We ran MACE-MPA-0 (machine-learned potential) on Hf2ZrTiO8 (space group I-42m) (+3% isotropic strain within the (001) plane) and found that its volume is 12 Å³ per atom.

We ran r²SCAN on Hf2TiMoSi4 (space group Pm) and found that its formation energy is -0.6 eV per atom.

When α-As2Te3 (space group C2/m) is calculated with HSE06, the calculated smallest direct gap is 0.824 eV. As measured, As2Te3 (C2/m) has a band gap of 1.0 eV (298 K).

When InNiAu2Sn2 (space group Immm) is calculated with GGA-PBEsol, the lowest optical phonon at the zone centre (negative if imaginary) is 43.29 cm⁻¹.

When ZrSn4S8Se2 (space group P3m1) is calculated with PBE+D3(BJ), the formation energy is -0.7 eV per atom.

When LaSc (space group P4/mmm) ((001) in-plane biaxial strain of +2%, no out-of-plane cell relaxation) is calculated with LDA, the density of states within about 0.2 eV of the Fermi level is 1.090 states/eV per atom and the mean Fermi velocity is 3.968 10⁵ m/s.

When BaCaZr2O6 (space group Amm2) is calculated with HSE06@PBE, the calculated band gap is 5.2 eV.

We ran GGA-PBE on CrNb3N4 (space group R-3m) and found that its lattice constant a is 3.084 Å, its lattice constant c is 30.05 Å, its density is 7.786 g/cm³ and its mean distance to the nearest neighbour is 2.159 Å.

We ran SevenNet-0 (machine-learned potential) on L12 TiPt3 and found that its formation energy is -0.9 eV per atom.

We ran GGA-PBEsol on CSi3 (space group P3m1) and found that its elastic constant C13 is 92.01 GPa, its elastic constant C33 is 309.3 GPa, its elastic constant C44 is 63.83 GPa, its Poisson's ratio (Hill average) is 0.277, its Vickers hardness (empirical estimate) is 8.566 GPa and its longitudinal speed of sound in a polycrystal is 8.167 km/s.

When RuPd2Co3Si3 (space group Amm2) is calculated with GGA-PBEsol, the density of states within about 0.2 eV of the Fermi level is 0.878 states/eV per atom, the spin polarisation near the Fermi level is -30.20 % and the largest spin moment on one atom is 0.789 μB.

We ran GGA-PBE on Zr8O13 (space group R-3) and found that its elastic Debye temperature is 469.7 K.